C15 LaMg2 (Fd-3m) was studied in linear response in r2SCAN, where its electron-phonon coupling constant λ (r2SCAN) equals 0.55. Within r2SCAN+rVV10, the F6NOP (001) surface (#4) is found to have a specific surface energy of 0.15 J m⁻². B5Be6CsNa2O15 (#5) was studied in DD-RSH-CAM with spin-orbit coupling, where its theoretical smallest vertical gap relative to the band gap Eg, both from DD-RSH-CAM equals 0.00 eV. Within DFT (r2SCAN), O3Rb2Sn2 (#134) is found to have a modulus of rigidity of 20 GPa and an elastic modulus (E) of 49 GPa. Within the Boltzmann equation for a metal (on r2SCAN's electron-phonon coupling, with PBEsol's spin-orbit correction), B19 MoIr (Pmma) (spin-orbit: if heavy) is found to have a ρph(300 K) from r2SCAN with any SOC correction of 13.53 μΩ·cm, a r2SCAN electron-phonon resistivity at room temperature in the lowest-resistivity direction, including any SOC correction of 12.62 μΩ·cm, a resistivity anisotropy ρ_max/ρ_min (r2SCAN, with any spin-orbit correction) of 1.17, an electronic mean free path ℓ at room temperature from r²SCAN, with any spin–orbit coupling correction included of 6.4 nm, a r2SCAN Drude scattering time τ of electrons at room temperature, including any SOC correction of 8.7 fs and a ρ(300 K) for 8 nm × 8 nm wire of 19.4 μΩ·cm. Within DFT (r2SCAN), NaPb2ReO6 (Pa-3) is found to have a mass density of 8.18 g/cc, a decomposition energy (negative if stable) of 69 meV/atom and a cohesive energy (E_coh) of 4.75 eV atom⁻¹. MgS (#136) (temperature: 300) was studied in DFT (r2SCAN), where its maximum directional lattice thermal conductivity at room temperature from the Boltzmann transport equation with r2SCAN equals 26.16 W/(m K), its isotopically pure average lattice thermal conductivity at room temperature (r2SCAN, BTE) equals 21.74 W/(m K), its four-phonon contribution to the total scattering rate of heat-carrying phonons at room temperature (BTE, r2SCAN) equals 12.1 %, its r2SCAN BTE mean free path Λ50 at 50% thermal conductivity accumulation at room temperature equals 56.0 nm, its κ_lat along the a axis at room temperature from the phonon Boltzmann equation in r2SCAN equals 18.39 W/(m K) and its b-axis κl at room temperature obtained by solving the BTE with the r²SCAN functional equals 18.39 W/(m K). the m-Al13Co4 (100) surface (#12) (spin polarization neglected) was studied in DFT (r2SCAN), where its work function φ equals 4.23 eV. Within DFT (r2SCAN), SnTe (#62) is found to have a magnetic moment per atom of 0.00 Bohr magnetons per atom. Mg3BN (P-3m1) was studied in DFT (PBEsol), where its mass density equals 2.33 g/cc, its decomposition energy (negative if stable) equals 209 meV/atom and its total DOS at the Fermi energy equals 0.23 per eV per atom. Within DFT (r2SCAN), LuS2 (#2) is found to have a magnetic moment per atom of 0.00 Bohr magnetons per atom. MnO12V5 (#6) was studied in r2SCANh, where its theoretical band gap equals 1.31 eV. Within DFT (r2SCAN), B2C2Ti2W (#166) is found to have a modulus of rigidity of 233 GPa and an elastic modulus (E) of 550 GPa. CdGa2P4Sn (#82) was studied in r2SCAN+rVV10, where its mass density equals 4.57 g/cc, its decomposition energy (negative if stable) equals 20 meV/atom and its cohesive energy (E_coh) equals 3.45 eV atom⁻¹. Cs5P3Sn (#62) was studied in DFT (r2SCAN), where its magnetic moment per atom equals 0.00 Bohr magnetons per atom. Ba3O26Si4Ta6 (#189) (temperature: 300) was studied in hybrid DFT (HSE06), where its Tr(κL)/3 of the isotope-pure crystal at room temperature from the phonon Boltzmann equation with HSE06 equals 3.19 W/(m K), its fractional four-phonon scattering rate Γ4/Γ_tot of heat-carrying phonons at room temperature from the HSE06 Boltzmann transport equation (BTE) equals 9.6 % and its mean free path above which phonons carry half of the heat at room temperature (Boltzmann transport, HSE06) equals 22.3 nm.